Relaxed structures from a DFT study of interstitial H in amorphous In-Y oxide (In:Y = 5:1)

They can include metastable forms and reference structures, such as a clean host or a free molecule. Learned potentials proposed many of the starting structures, and made any amorphous part.

A periodic cell (HIn50O90Y10, charge +1), relaxed in r2SCAN:
151
Lattice="12.6047 0 0 0 12.6047 0 0 0 12.6047" pbc="T T T"
O 3.996 8.275 0.01
In 1.797 7.996 0.074
In 10.727 8.711 0.094
O 4.557 11.796 0.146
O 8.932 1.847 0.32
In 2.367 4.354 0.27
In 10.553 3.253 0.497
O 0.058 3.942 0.645
In 8.068 6.01 0.74
O 7.398 4.076 0.81
O 4.405 4.783 0.76
O 7.326 11.964 0.886
O 1.037 0.466 1.012
O 1.72 6.159 1.087
In 4.985 6.834 1.09
O 9.015 7.886 1.08
In 7.611 9.742 1.079
In 3.624 10.189 1.234
O 4.214 1.567 1.335
O 10.061 5.155 1.298
O 11.854 10.066 1.253
In 12.196 5.965 1.402
In 5.625 3.152 1.536
H 0.478 3.581 1.464
O 5.641 9.809 2.061
O 9.911 12.435 2.064
O 6.732 6.82 2.21
O 1.961 8.989 2.161
Y 5.532 12.441 2.232
In 11.952 0.615 2.266
O 2.049 3.397 2.294
O 10.818 2.442 2.445
In 2.563 1.137 2.557
In 8.706 1.5 2.589
O 11.655 7.574 2.68
O 6.621 1.686 2.834
O 3.466 11.655 2.775
O 4.165 6.68 3.021
In 0.01 9.63 3.131
O 8.263 9.755 3.097
In 9.56 8.015 3.171
In 3.223 4.745 3.343
O 11.976 4.934 3.394
O 5.26 4.118 3.458
In 9.915 4.55 3.487
O 11.961 11.624 3.684
O 0.834 1.268 3.769
In 2.747 8.049 3.813
In 9.787 11.199 3.804
O 8.823 6.288 3.939
O 8.555 3.085 3.969
In 6.277 9.499 4.045
In 5.981 6.192 4.119
O 1.863 6.188 4.228
O 10.654 9.396 4.338
O 3.84 1.089 4.376
O 6.061 11.575 4.424
Y 0.404 3.307 4.512
In 12.437 6.712 4.548
O 9.016 0.346 4.584
In 6.425 2.965 4.813
O 0.839 8.623 4.815
O 4.127 9.233 4.813
O 2.512 3.728 5.136
Y 3.819 11.562 5.058
O 6.657 7.921 5.381
In 0.248 12.545 5.424
O 1.804 11.139 5.534
O 6.822 4.975 5.594
O 11.619 1.922 5.698
In 9.492 2.196 5.767
O 9.944 4.404 5.811
O 4.374 6.226 5.822
O 10.941 7.119 5.892
In 7.422 12.287 5.855
In 8.566 6.073 6.038
In 3.314 2.053 6.12
O 0.334 5.015 6.144
O 8.464 10.427 6.053
O 7.401 1.808 6.262
In 2.342 5.604 6.266
Y 10.465 9.29 6.573
O 5.059 3.02 6.678
In 4.392 8.133 6.704
O 11.835 11.166 6.684
O 1.399 1.353 6.84
In 1.149 9.569 6.762
O 5.453 9.873 7.131
O 4.008 0.035 7.219
In 11.262 5.498 7.177
O 2.35 7.77 7.236
In 7.364 9.077 7.232
O 8.929 7.736 7.328
Y 5.509 5.104 7.531
O 9.82 1.462 7.778
In 11.989 1.966 7.82
O 6.916 12.277 7.921
O 7.943 5.301 8.038
O 12.149 8.91 8.043
O 3.148 4.942 8.051
O 10.918 3.74 8.315
Y 5.725 1.841 8.549
O 1.689 10.838 8.45
In 5.064 11.363 8.532
In 2.141 0.322 8.556
O 4.829 7.142 8.702
O 9.768 10.78 8.797
In 8.747 0.113 8.883
In 8.911 3.602 8.855
In 11.927 11.035 8.863
O 10.799 6.217 9.107
O 12.462 0.433 9.165
O 3.524 1.874 9.176
In 2.725 6.709 9.245
O 0.657 2.939 9.347
O 5.647 3.931 9.356
In 8.774 6.747 9.44
O 7.39 8.526 9.352
O 7.814 2.032 9.647
In 2.583 3.649 9.599
O 0.755 5.917 9.582
In 11.926 4.523 10.015
Y 12.202 7.836 9.97
O 4.366 10.058 9.976
O 5.335 0.184 10.139
In 2.308 10.297 10.379
O 1.917 8.189 10.481
In 8.741 9.854 10.452
Y 5.471 8.264 10.606
O 8.663 4.702 10.708
O 9.936 8.127 10.705
O 12.369 10.119 10.74
O 2.065 12.513 10.741
O 8.248 12.006 10.77
O 3.257 5.253 10.879
Y 0.334 1.51 11.168
O 11.178 3.014 11.172
In 5.269 4.694 11.252
O 2.261 2.706 11.641
In 7.716 2.948 11.6
In 6.291 11.66 11.609
Y 3.835 1.069 11.671
O 6.827 9.624 11.716
O 5.634 2.651 11.884
O 6.293 6.469 11.873
O 11.417 0.221 12.168
O 12.269 7.354 12.314
O 2.006 10.162 12.445
O 9.391 10.276 12.473
In 0.243 11.29 12.508
In 9.399 12.37 12.589

A periodic cell (HIn50O90Y10, charge +1), relaxed in HSE06:
151
Lattice="12.6047 0 0 0 12.6047 0 0 0 12.6047" pbc="T T T"
O 4.006 8.262 0.024
In 1.804 7.998 0.073
In 10.696 8.689 0.074
O 4.567 11.808 0.143
O 8.959 1.813 0.34
In 2.347 4.326 0.296
In 10.529 3.281 0.473
O 0.046 3.977 0.704
In 8.047 5.924 0.661
O 4.386 4.762 0.756
O 7.347 4.004 0.884
O 7.326 11.956 0.879
O 1.004 0.422 1.043
O 1.704 6.161 1.047
O 8.987 7.845 1.03
In 4.978 6.801 1.088
In 7.605 9.743 1.053
O 11.846 10.019 1.236
In 3.628 10.193 1.222
O 4.201 1.561 1.35
O 10.041 5.146 1.319
In 12.193 5.976 1.406
H 0.439 3.611 1.522
In 5.582 3.149 1.588
O 5.643 9.805 2.033
O 9.925 12.427 2.06
O 6.728 6.739 2.186
O 1.958 8.989 2.161
Y 5.539 12.445 2.224
In 11.944 0.624 2.299
O 2.073 3.41 2.321
O 10.799 2.433 2.406
In 2.554 1.111 2.566
In 8.715 1.505 2.599
O 11.641 7.546 2.691
O 6.627 1.678 2.849
O 3.491 11.648 2.766
O 4.154 6.669 3.028
In 9.534 8.001 3.113
In 12.592 9.616 3.123
O 8.256 9.741 3.058
In 3.224 4.748 3.389
O 11.964 4.924 3.435
O 5.258 4.117 3.508
In 9.913 4.55 3.48
O 11.957 11.612 3.692
O 0.825 1.272 3.769
In 2.728 8.047 3.809
In 9.773 11.192 3.788
O 8.58 3.086 3.99
O 8.858 6.296 3.955
In 6.251 9.511 4.003
In 5.976 6.206 4.12
O 1.852 6.195 4.259
O 10.627 9.379 4.297
O 3.791 1.067 4.389
O 6.066 11.57 4.429
O 9.019 0.351 4.547
Y 0.432 3.315 4.537
In 12.416 6.706 4.569
In 6.471 3.001 4.835
O 0.812 8.622 4.809
O 4.109 9.221 4.804
Y 3.826 11.556 5.059
O 2.528 3.742 5.173
O 6.653 7.959 5.328
In 0.28 12.534 5.417
O 1.822 11.123 5.521
O 6.822 5.019 5.633
O 11.645 1.986 5.696
In 9.51 2.192 5.796
O 4.37 6.243 5.846
In 7.441 12.318 5.835
O 9.896 4.412 5.854
O 10.964 7.092 5.949
In 8.575 6.092 6.029
O 8.508 10.479 6.023
In 3.331 2.051 6.124
O 0.335 4.992 6.181
O 7.419 1.815 6.253
In 2.331 5.617 6.291
Y 10.506 9.303 6.522
O 5.072 3.019 6.695
In 4.364 8.145 6.712
O 11.891 11.136 6.667
O 1.42 1.329 6.824
In 1.147 9.576 6.76
In 7.348 9.174 7.146
O 5.418 9.876 7.126
O 4.013 0.026 7.226
In 11.242 5.416 7.184
O 2.339 7.767 7.243
O 8.906 7.823 7.225
Y 5.481 5.119 7.547
O 9.933 1.205 7.629
In 11.955 1.93 7.816
O 6.926 12.269 7.905
O 12.139 8.915 8.042
O 3.145 4.941 8.065
O 7.945 5.459 8.142
O 10.791 3.673 8.382
O 1.717 10.827 8.437
In 2.157 0.309 8.537
In 5.072 11.372 8.535
Y 5.744 1.858 8.561
O 4.811 7.152 8.72
O 9.789 10.821 8.818
In 8.751 0.147 8.871
In 11.928 11.034 8.853
O 12.507 0.414 9.142
In 8.831 3.827 9.09
O 10.78 6.194 9.099
O 3.537 1.883 9.175
In 8.85 7.036 9.243
O 0.642 2.935 9.292
In 2.729 6.689 9.269
O 7.392 8.663 9.281
O 5.724 3.948 9.352
O 7.868 2.075 9.61
In 2.562 3.627 9.596
O 0.742 5.911 9.592
In 11.942 4.494 9.992
Y 12.232 7.839 9.961
O 4.363 10.061 9.969
O 5.358 0.19 10.137
In 8.744 9.94 10.443
In 2.297 10.29 10.368
O 1.927 8.172 10.489
O 9.96 8.215 10.63
Y 5.486 8.287 10.593
O 12.441 10.12 10.707
O 2.099 12.511 10.716
O 8.256 12.063 10.778
O 3.256 5.205 10.864
O 8.667 4.57 11.037
Y 0.334 1.466 11.131
O 11.277 3.017 11.213
In 5.261 4.673 11.247
O 2.227 2.692 11.644
In 6.298 11.678 11.614
Y 3.826 1.064 11.661
In 7.66 2.823 11.685
O 6.837 9.647 11.689
O 5.592 2.631 11.863
O 6.261 6.449 11.858
O 11.429 0.158 12.089
O 12.243 7.359 12.306
O 2.015 10.157 12.44
O 9.387 10.272 12.465
In 0.235 11.257 12.52
In 9.429 12.359 12.597

A periodic cell (HIn50O90Y10, charge +1), relaxed in r2SCAN:
151
Lattice="12.6047 0 0 0 12.6047 0 0 0 12.6047" pbc="T T T"
O 3.937 8.346 0.006
In 1.808 7.947 0.114
In 10.696 8.708 0.11
In 2.081 4.22 0.223
O 4.577 11.775 0.211
O 8.862 1.874 0.32
In 10.562 3.242 0.314
In 8.086 5.927 0.563
O 7.286 4.045 0.941
O 4.171 4.764 0.862
O 7.282 11.96 0.918
O 1.067 0.428 0.982
O 8.973 7.877 1.035
In 7.651 9.778 1.057
O 1.686 6.088 1.191
In 5.239 7.31 1.228
In 3.56 10.212 1.231
O 10.044 5.091 1.276
In 12.122 5.904 1.304
O 11.796 10.069 1.255
O 4.194 1.546 1.422
In 5.508 3.216 1.648
O 5.629 9.49 2.003
O 9.874 12.462 2.051
In 11.941 0.61 2.209
O 1.925 8.991 2.168
O 10.89 2.47 2.274
O 6.894 6.683 2.291
Y 5.538 12.483 2.29
O 1.968 3.415 2.354
In 8.67 1.534 2.542
In 2.55 1.147 2.622
O 11.601 7.526 2.641
In 3.139 5.128 2.773
O 3.497 11.641 2.789
O 6.566 1.719 2.904
O 4.267 6.913 3.032
In 9.47 7.947 3.134
In 12.539 9.569 3.124
O 8.236 9.755 3.084
O 12.018 4.91 3.278
In 9.934 4.515 3.445
O 5.074 4.153 3.582
O 11.927 11.589 3.639
O 0.798 1.217 3.732
In 9.781 11.178 3.776
O 8.558 3.061 3.931
In 2.722 8.143 3.867
In 6.262 9.482 4.046
O 8.963 6.261 4.104
In 6.027 6.142 4.193
O 1.938 6.198 4.165
O 10.598 9.33 4.321
Y 0.441 3.291 4.37
O 6.053 11.55 4.42
O 3.782 1.101 4.491
In 12.425 6.623 4.5
O 9.02 0.303 4.595
H 3.451 3.502 4.598
O 0.783 8.564 4.799
In 6.453 2.975 4.852
O 4.119 9.277 4.869
Y 3.772 11.547 5.065
O 2.658 3.587 5.164
O 6.589 7.944 5.392
In 0.193 12.509 5.399
O 1.744 11.086 5.484
O 11.644 1.816 5.66
O 10.157 4.249 5.687
O 6.933 4.956 5.681
In 9.533 2.181 5.765
O 4.48 6.207 5.87
In 7.44 12.245 5.876
O 0.478 4.945 6.025
O 11.117 7.029 6.046
O 8.455 10.37 6.108
In 2.469 5.579 6.152
In 8.838 5.802 6.198
O 7.462 1.767 6.262
In 3.394 1.92 6.396
Y 10.454 9.203 6.545
O 5.16 3.02 6.716
In 4.44 8.141 6.708
In 1.109 9.525 6.739
O 11.808 11.085 6.658
O 1.373 1.281 6.833
O 2.381 7.775 7.156
In 7.4 8.935 7.231
O 3.94 12.425 7.193
O 5.534 9.819 7.258
O 8.963 7.598 7.357
In 11.784 5.694 7.476
Y 5.561 5.098 7.601
In 12.103 2.042 7.773
O 9.862 1.597 7.901
O 3.17 4.933 7.991
O 6.919 12.359 7.965
O 12.108 8.866 8.057
O 11.199 3.857 8.242
O 8.125 5.062 8.217
In 2.106 0.203 8.521
O 1.628 10.752 8.451
Y 5.842 1.912 8.63
In 5.104 11.374 8.564
O 3.488 1.87 8.718
O 4.806 7.127 8.725
O 9.752 10.848 8.832
In 11.898 11.031 8.826
In 8.768 0.173 8.916
O 12.472 0.438 9.118
In 9.312 3.482 9.069
O 0.646 6.001 9.123
In 2.675 6.693 9.158
O 10.78 6.119 9.41
O 7.415 8.441 9.389
O 0.735 2.963 9.476
In 2.735 3.585 9.546
O 5.379 3.964 9.488
In 8.765 6.662 9.582
O 7.818 2.171 9.755
Y 12.166 7.874 10.01
O 4.344 10.113 10.024
O 5.295 0.265 10.169
In 12.066 4.528 10.231
In 8.72 9.87 10.444
In 2.263 10.245 10.384
O 1.894 8.121 10.491
Y 5.439 8.279 10.578
O 9.963 8.208 10.725
O 12.388 10.169 10.715
O 2.101 12.523 10.69
O 10.665 3.009 10.825
O 8.204 12.043 10.775
O 3.017 5.232 10.881
Y 0.396 1.432 11.099
O 8.428 5.073 11.149
In 5.042 4.776 11.427
O 2.327 2.587 11.605
In 6.268 11.671 11.611
In 7.588 3.05 11.684
O 6.814 9.642 11.705
Y 3.845 1.028 11.807
O 5.51 2.706 11.951
O 6.087 6.55 11.963
O 11.411 0.284 12.183
O 12.31 7.4 12.319
O 12.509 4.265 12.399
O 1.956 10.159 12.442
O 9.39 10.327 12.462
In 0.198 11.277 12.524
In 9.375 12.421 12.572

A periodic cell (HIn50O90Y10, charge +1), relaxed in HSE06:
151
Lattice="12.6047 0 0 0 12.6047 0 0 0 12.6047" pbc="T T T"
O 3.906 8.395 0.048
In 1.797 7.955 0.123
In 10.676 8.694 0.107
In 2.055 4.195 0.223
O 4.589 11.784 0.215
O 8.865 1.883 0.302
In 10.561 3.259 0.315
In 8.076 5.93 0.617
O 7.274 4.043 0.938
O 4.128 4.692 0.86
O 7.284 11.957 0.917
O 1.034 0.397 0.98
O 8.975 7.883 1.062
In 7.668 9.796 1.057
O 1.676 6.077 1.174
In 5.242 7.375 1.234
In 3.534 10.239 1.216
O 10.049 5.092 1.298
In 12.121 5.904 1.314
O 11.776 10.038 1.264
O 4.197 1.539 1.431
In 5.509 3.209 1.647
O 5.652 9.499 2.006
O 9.89 12.475 2.023
In 11.954 0.621 2.224
O 10.907 2.457 2.235
O 1.918 9 2.176
O 6.87 6.676 2.29
Y 5.546 12.483 2.286
O 1.963 3.418 2.379
In 8.678 1.542 2.504
In 2.558 1.143 2.631
In 3.133 5.135 2.747
O 11.611 7.51 2.666
O 3.508 11.642 2.783
O 6.581 1.715 2.887
O 4.257 6.911 3.013
In 9.486 7.957 3.147
In 12.539 9.557 3.126
O 8.251 9.763 3.081
O 12.027 4.899 3.297
In 9.952 4.528 3.465
O 5.085 4.148 3.584
O 11.941 11.587 3.63
O 0.808 1.218 3.732
In 9.803 11.182 3.733
O 8.594 3.054 3.894
In 2.724 8.146 3.862
In 6.268 9.495 4.038
O 8.994 6.272 4.11
In 5.998 6.15 4.194
O 1.953 6.2 4.165
O 10.6 9.342 4.318
Y 0.493 3.298 4.366
O 6.05 11.546 4.431
O 3.759 1.082 4.502
In 12.443 6.62 4.508
O 9.043 0.276 4.578
H 3.482 3.54 4.619
In 6.486 2.991 4.842
O 0.795 8.569 4.796
O 4.107 9.274 4.88
Y 3.763 11.543 5.059
O 2.691 3.595 5.186
O 6.579 7.955 5.359
In 0.198 12.502 5.399
O 1.747 11.092 5.504
O 11.662 1.809 5.667
In 9.557 2.161 5.731
O 10.12 4.24 5.699
O 6.918 4.969 5.675
O 4.473 6.222 5.886
In 7.461 12.244 5.86
O 0.489 4.948 6.021
O 11.164 7.033 6.062
O 8.453 10.372 6.146
O 7.503 1.762 6.19
In 2.469 5.587 6.156
In 8.819 5.794 6.199
In 3.417 1.912 6.399
Y 10.459 9.192 6.536
O 5.186 2.993 6.736
In 4.417 8.147 6.724
In 1.101 9.526 6.745
O 11.821 11.075 6.659
O 1.39 1.288 6.837
O 2.372 7.774 7.165
In 7.401 8.916 7.214
O 3.932 12.404 7.198
O 8.958 7.595 7.302
O 5.542 9.777 7.308
In 11.797 5.687 7.48
Y 5.526 5.083 7.601
In 12.114 2.025 7.774
O 9.857 1.579 7.895
O 6.908 12.389 7.944
O 3.148 4.926 7.995
O 12.098 8.877 8.063
O 11.226 3.843 8.229
O 8.153 5.062 8.229
In 2.119 0.178 8.498
O 1.637 10.736 8.459
In 5.116 11.377 8.559
O 3.477 1.874 8.724
Y 5.815 1.935 8.694
O 4.779 7.12 8.736
In 11.898 11.026 8.824
In 8.745 0.17 8.912
O 9.759 10.877 8.862
In 9.316 3.449 8.989
O 12.501 0.423 9.096
O 0.636 5.994 9.134
In 2.663 6.681 9.172
O 10.781 6.125 9.398
O 7.446 8.417 9.388
O 0.705 2.95 9.529
In 2.694 3.574 9.54
O 5.377 3.988 9.491
In 8.771 6.642 9.617
O 7.812 2.198 9.75
Y 12.168 7.877 10.011
O 4.351 10.114 10.018
O 5.308 0.252 10.178
In 12.035 4.523 10.233
In 8.732 9.867 10.442
In 2.271 10.236 10.388
O 1.895 8.112 10.504
Y 5.46 8.285 10.555
O 9.977 8.216 10.728
O 12.396 10.165 10.703
O 2.147 12.519 10.665
O 10.528 3.146 10.826
O 8.197 12.045 10.773
O 2.988 5.191 10.875
Y 0.463 1.361 11.094
O 8.337 5.189 11.212
In 5.009 4.776 11.434
O 2.33 2.557 11.629
In 6.275 11.662 11.619
In 7.611 3.1 11.669
O 6.826 9.642 11.703
Y 3.875 1.036 11.81
O 5.53 2.714 11.927
O 5.966 6.574 11.97
O 11.412 0.258 12.098
O 12.303 7.408 12.334
O 12.492 4.266 12.399
O 1.928 10.172 12.439
O 9.393 10.334 12.454
In 0.149 11.246 12.529
In 9.386 12.433 12.547

A periodic cell (HIn50O90Y10, charge -1), relaxed in r2SCAN:
151
Lattice="12.6047 0 0 0 12.6047 0 0 0 12.6047" pbc="T T T"
O 3.988 8.282 0.028
In 9.456 12.309 0.049
In 1.827 7.967 0.066
In 10.706 8.664 0.072
O 4.571 11.778 0.154
In 2.23 4.282 0.287
O 8.992 1.744 0.421
In 10.647 3.199 0.398
In 8.033 5.75 0.544
O 4.319 4.762 0.847
O 7.326 11.924 0.916
O 1.102 0.389 1.036
O 8.981 7.777 0.96
In 7.599 9.652 1.033
O 1.719 6.15 1.12
In 4.991 6.821 1.099
O 7.42 3.811 1.151
In 12.174 5.909 1.246
O 11.853 10.067 1.171
In 3.633 10.174 1.214
O 10.03 5.054 1.26
O 4.237 1.513 1.382
In 5.543 3.14 1.651
O 5.646 9.735 2.026
O 6.8 6.662 2.133
O 1.943 8.999 2.133
O 9.911 12.415 2.115
In 11.975 0.566 2.239
O 2.032 3.388 2.287
Y 5.556 12.418 2.273
O 10.936 2.44 2.357
In 2.572 1.097 2.564
In 8.711 1.519 2.62
O 11.619 7.539 2.554
O 3.514 11.602 2.79
O 6.616 1.628 2.977
O 8.253 9.692 3.048
O 4.251 6.744 3.062
In 9.515 7.931 3.063
In 12.579 9.613 3.063
In 3.254 4.8 3.22
O 11.992 4.942 3.257
In 9.927 4.542 3.436
O 5.278 4.136 3.553
O 0.848 1.236 3.745
O 11.963 11.594 3.678
In 2.753 8.079 3.781
In 9.767 11.171 3.837
O 8.623 3.065 4.021
O 8.832 6.264 4.003
In 6.257 9.498 4.008
In 6.12 6.156 4.11
O 1.898 6.212 4.162
O 10.641 9.331 4.234
O 3.846 1.059 4.37
Y 0.447 3.322 4.353
In 12.446 6.678 4.446
O 6.107 11.559 4.449
O 9.072 0.364 4.609
O 0.818 8.631 4.761
O 4.096 9.261 4.817
In 6.493 2.96 4.856
O 2.564 3.733 5.026
Y 3.854 11.567 5.099
O 6.586 7.959 5.357
In 0.235 12.6 5.42
O 1.815 11.203 5.519
O 11.723 1.963 5.682
O 6.934 4.977 5.673
O 10.143 4.376 5.774
O 4.443 6.187 5.833
In 9.572 2.248 5.853
O 11.041 7.076 5.872
In 7.491 12.312 5.877
O 0.408 4.99 6.031
O 8.547 10.444 5.975
In 3.345 2.098 6.073
In 8.772 5.926 6.136
In 2.414 5.567 6.175
O 7.452 1.809 6.333
Y 10.552 9.237 6.453
O 11.839 11.166 6.607
O 5.099 3.028 6.661
In 4.438 8.119 6.661
In 1.205 9.586 6.696
O 1.476 1.422 6.852
In 7.387 9.128 7.137
O 5.465 9.892 7.12
O 4.103 0.045 7.206
O 2.383 7.774 7.17
O 8.939 7.79 7.18
In 11.591 5.59 7.339
Y 5.567 5.129 7.55
O 10.027 1.368 7.721
In 12.044 2.145 7.839
O 3.124 4.912 8.011
O 12.201 8.978 7.983
O 7.014 12.263 7.96
O 8.064 5.381 8.231
O 10.966 3.916 8.42
H 10.815 6.855 8.418
O 1.776 10.85 8.369
In 2.188 0.318 8.515
Y 5.809 1.855 8.52
In 5.127 11.378 8.543
O 4.835 7.133 8.673
O 9.81 10.951 8.831
In 11.938 11.122 8.761
In 8.819 0.293 8.943
O 12.559 0.499 9.091
O 3.575 1.795 9.19
O 0.51 6.002 9.199
In 2.674 6.652 9.168
O 5.479 3.89 9.313
In 9.017 7.006 9.277
O 7.457 8.632 9.277
O 0.704 3.04 9.449
In 9.091 3.945 9.539
In 2.722 3.59 9.612
O 7.902 2.161 9.686
Y 12.245 7.948 9.926
O 4.364 10.069 9.959
O 5.406 0.196 10.151
In 12.003 4.548 10.338
In 2.288 10.275 10.318
O 1.934 8.13 10.435
In 8.746 9.995 10.403
O 10.16 5.605 10.461
Y 5.484 8.271 10.548
O 10.095 8.388 10.54
O 12.535 10.208 10.608
O 2.046 12.492 10.739
O 8.278 12.119 10.828
O 3.241 5.235 10.855
O 10.851 2.788 10.982
Y 0.332 1.497 11.107
O 7.777 4.586 11.214
In 5.386 4.685 11.229
In 6.314 11.671 11.638
Y 3.822 1.024 11.679
O 2.276 2.624 11.66
O 6.84 9.643 11.656
In 7.571 2.607 11.83
O 5.509 2.621 11.917
O 6.141 6.555 11.887
O 11.47 0.198 12.217
O 12.324 7.429 12.233
O 2.045 10.126 12.397
O 12.569 4.274 12.482
O 9.373 10.241 12.467
In 0.319 11.281 12.469

A periodic cell (HIn50O90Y10, charge -1), relaxed in HSE06:
151
Lattice="12.6047 0 0 0 12.6047 0 0 0 12.6047" pbc="T T T"
In 9.46 12.32 0.022
In 1.83 7.99 0.082
O 3.986 8.294 0.083
In 10.688 8.661 0.064
O 4.576 11.804 0.152
In 2.174 4.252 0.329
O 8.993 1.757 0.407
In 10.675 3.208 0.409
In 8.009 5.738 0.575
O 7.326 11.935 0.902
O 4.185 4.748 1.037
O 8.976 7.781 0.971
In 7.601 9.685 1.038
O 1.061 0.36 1.057
O 7.377 3.806 1.142
O 1.702 6.164 1.097
In 4.938 6.771 1.094
In 12.171 5.937 1.247
O 11.84 10.044 1.185
In 3.642 10.19 1.217
O 10.004 5.043 1.263
O 4.222 1.523 1.385
In 5.511 3.153 1.658
O 5.662 9.8 2.046
O 6.755 6.624 2.108
O 9.921 12.425 2.088
O 1.95 9.02 2.159
In 11.976 0.57 2.272
O 10.948 2.425 2.338
O 1.972 3.382 2.335
Y 5.559 12.425 2.26
In 2.559 1.082 2.56
In 8.714 1.52 2.599
O 11.618 7.531 2.566
O 3.524 11.618 2.785
O 6.625 1.632 2.963
O 8.257 9.699 3.043
O 4.248 6.78 3.082
In 9.524 7.943 3.061
In 12.583 9.614 3.069
In 3.248 4.811 3.206
O 11.975 4.941 3.271
In 9.923 4.561 3.426
O 5.27 4.13 3.573
O 11.962 11.594 3.686
O 0.847 1.228 3.762
In 2.757 8.102 3.805
In 9.774 11.177 3.797
O 8.662 3.058 4.003
O 8.832 6.272 3.973
In 6.255 9.516 4.018
In 6.079 6.173 4.097
O 1.905 6.23 4.169
O 10.637 9.349 4.213
Y 0.474 3.328 4.328
O 3.808 1.062 4.373
In 12.459 6.685 4.439
O 6.1 11.564 4.476
O 9.07 0.344 4.582
In 6.508 2.964 4.835
O 0.812 8.64 4.77
O 4.101 9.271 4.855
O 2.56 3.768 5.039
Y 3.844 11.585 5.092
O 6.625 7.962 5.325
In 0.254 12.59 5.429
O 1.824 11.191 5.523
O 6.904 4.994 5.645
O 11.73 1.988 5.692
In 9.58 2.231 5.837
O 10.067 4.4 5.804
O 11.014 7.079 5.812
O 4.421 6.227 5.851
In 7.51 12.309 5.873
O 0.394 5.009 6.023
O 8.559 10.445 6.008
In 3.331 2.123 6.053
In 8.701 5.977 6.095
In 2.392 5.593 6.193
O 7.471 1.81 6.283
Y 10.577 9.23 6.426
O 5.1 3.005 6.635
O 11.868 11.156 6.616
In 4.412 8.132 6.706
In 1.208 9.591 6.715
O 1.499 1.399 6.844
In 7.411 9.117 7.138
O 4.112 0.021 7.225
In 11.443 5.485 7.21
O 2.375 7.775 7.197
O 8.972 7.799 7.177
O 5.497 9.841 7.185
Y 5.535 5.115 7.506
O 10.015 1.323 7.688
In 12.022 2.105 7.843
O 7.014 12.292 7.948
O 3.115 4.906 8.016
O 12.194 8.973 7.983
O 8.073 5.422 8.203
O 10.94 3.868 8.428
H 10.915 6.767 8.389
O 1.817 10.838 8.375
In 2.215 0.311 8.505
Y 5.796 1.845 8.5
In 5.146 11.376 8.548
O 4.83 7.119 8.701
In 11.941 11.101 8.77
In 8.815 0.292 8.95
O 9.826 10.976 8.871
O 12.573 0.47 9.066
O 3.581 1.833 9.187
O 5.601 3.879 9.235
In 2.702 6.628 9.225
In 9.067 7.018 9.249
O 7.494 8.62 9.287
O 0.68 3.008 9.427
O 0.597 5.983 9.396
In 9.03 3.976 9.498
In 2.658 3.589 9.617
O 7.934 2.166 9.709
Y 12.31 7.942 9.934
O 4.399 10.083 9.981
O 5.415 0.208 10.154
In 11.983 4.532 10.324
In 2.315 10.292 10.332
O 10.133 5.573 10.416
In 8.766 9.987 10.405
O 1.991 8.148 10.46
Y 5.509 8.278 10.548
O 10.134 8.385 10.517
O 12.583 10.201 10.597
O 2.096 12.503 10.705
O 3.324 5.175 10.845
O 8.265 12.103 10.823
O 10.941 2.759 11.031
Y 0.317 1.456 11.076
In 5.443 4.686 11.109
O 7.769 4.598 11.224
In 6.306 11.662 11.633
Y 3.826 1.051 11.662
O 2.234 2.619 11.674
O 6.846 9.642 11.668
In 7.56 2.626 11.843
O 5.491 2.683 11.906
O 6.068 6.528 11.882
O 11.464 0.129 12.128
O 12.322 7.47 12.247
O 2.049 10.146 12.413
O 12.547 4.327 12.511
O 9.372 10.244 12.459
In 0.295 11.248 12.484
